- BaAuSF [Cmme], K(Ba): DD-RSH-CAM E(0/-1) - E_VBM 0.05 eV, E_CBM - E(0/-1) 3.09 eV
- Sr2Ge2Se5 [P21/c], Br on Se's site, site 4e at 0.32 0.51 0.29: r2SCAN+rVV10 with HSE06 band edges (remark: further charges may be stable) E(+1/-1) - E_VBM 1.88 eV, E_CBM - E(+1/-1) 0.27 eV
- CdGa4Sb4Se [R3m], Mg on Ga's site, site 3a at 0 0 0.4: HSE06 E(0/-1) - E_VBM 0.03 eV, E_CBM - E(0/-1) 0.77 eV
- HZO (HfZrO4) [Pc], (Y(Hf)–V(O)) defect complex, ordered alloy phase: HSE06 E(+1/0) - E_VBM 3.88 eV, E_CBM - E(+1/0) 1.71 eV, E(0/-1) - E_VBM 4.31 eV, E_CBM - E(0/-1) 1.27 eV, E(-1/-3) - E_VBM 5.29 eV, E_CBM - E(-1/-3) 0.29 eV